First-principles data

Calculations on Al2InGaO6 in P-3m1 with PBEsol yield a mh* (harmonic average over directions) of 1.448 m₀.
With PBEsol, we obtain for zinc tin oxide (ZnSnO3) in R32, #155 a mh* (harmonic average over directions) of 1.598 m₀.
Calculations on lutetium aluminum oxide (LuAlO3) in R3c, #161 with rSCAN (remark: doubtful) yield a mh* (harmonic average over directions) of 0.935 m₀.
Calculations on Ga3Al3As5Sb in Cm, #8 (+2% biaxial strain in the (001) plane, other dimensions held) with r²SCAN yield a mh* (harmonic average over directions) of 0.171 m₀, a ΔE vs. the undeformed cell of 9.831 meV per atom and a mean in-plane stress σ∥ (positive = tensile) of 3.219 GPa.